compound & symmetry & case & theory & result \\
\hline
orthorhombic ordered Mg₀.₇₅Cd₀.₂₅F₂ & Cmmm & +3% strain applied along the [100] axis & PET-OMAD-S (machine-learned potential) & volume 12.3 Å³/atom \\
orthorhombic TaNbW₂O₈ & Cmm2 & -2% biaxial strain parallel to (010) & DFT-r2SCAN & longest O bond length in the first coordination shell 2.085 Å; perpendicular strain ε_⊥ along the (010) normal 0.787 % \\
orthorhombic ordered Ta₀.₅Nb₀.₅Mo & Pmmm & sheared by +3% between the [010] and [001] axes & DFT-PBE & density of electronic states g(E) within roughly 0.2 eV on either side of the Fermi level 0.641 states/eV per atom; Fermi-surface average of v_F 6.875 10⁵ m/s; strain energy E_s 4.847 meV per atom; shear stress component 3.145 GPa \\
rhombohedral ScCu₃Se₃ & R-3 & - & DFT-PBEsol & volume 17.9 Å³/atom \\